| Compound | Space group | System | Method | Remark | Result |
|---|---|---|---|---|---|
| monoclinic zirconium dioxide | - | point defect Cr_Zr, charge +1, spin 1/2, about C1 symmetry, nucleus: Zr with 7 O at 2.03 to 2.30 Å, 3.13 Å from the atom with the most spin | DD-PBE0 on HSE06 geometries | not checked against measurements | quadrupole coupling eQVzz/h of ⁹¹Zr -23.1 MHz |
| HZO | Pc, no. 7 | Si_Hf-Sr_Hf complex, polar orthorhombic phase, Hf and Zr in alternate (001) planes, charge -1, spin 1/2, about C1 symmetry, nucleus: Zr with 7 O at 2.06 to 2.34 Å, 2.15 Å from the atom with the most spin | HSE06 | this charge is never the stable one | quadrupole coupling eQVzz/h of ⁹¹Zr 34.0 MHz; field-gradient asymmetry η 0.57; net spin on the atom (in its Voronoi cell) 0.003 electrons; net p spin on the atom (in its PAW sphere) 0.001 electrons |